{"formula": "Sb3AlB2P6", "sg": "P31m", "xc": "PW91", "density of states within about 0.4 eV of the Fermi level [states/eV per atom]": 0.218}
{"formula": "D022 ZrAl₃", "sg": "I4/mmm, no. 139", "xc": "PBEsol", "density of states within about 0.2 eV of the Fermi level [states/eV per atom]": 0.341, "Drude plasma energy (mean over directions) [eV]": 4.578, "Drude plasma energy (along c) [eV]": 4.376, "resistivity times mean free path, ρλ (mean over directions) [10⁻¹⁶ Ω m²]": 15.66, "resistivity times mean free path, ρλ (in the basal plane) [10⁻¹⁶ Ω m²]": 15.43, "resistivity times mean free path, ρλ (along c) [10⁻¹⁶ Ω m²]": 16.14}